DFT results

In3Zr3TiS8 [R-3m]; r2SCAN; V_zz(In) 4.70 ×10²¹ V/m²; indium electric field gradient (EFG) asymmetry parameter 0.60; magnitude of the In quadrupole coupling constant 87.6 MHz; highest-frequency In NQR line 14.2 MHz; V_zz(Zr) -2.06 ×10²¹ V/m²; zirconium electric field gradient (EFG) asymmetry parameter 0.00
Fe₁₄SiZn [P4/mmm]; r2SCAN; V_zz(Zn) 0.46 ×10²¹ V/m²; zinc electric field gradient (EFG) asymmetry parameter 0.00; magnitude of the Zn quadrupole coupling constant 1.36 MHz; highest-frequency Zn NQR line 0.409 MHz; V_zz(Si) 0.35 ×10²¹ V/m²; silicon electric field gradient (EFG) asymmetry parameter 0.00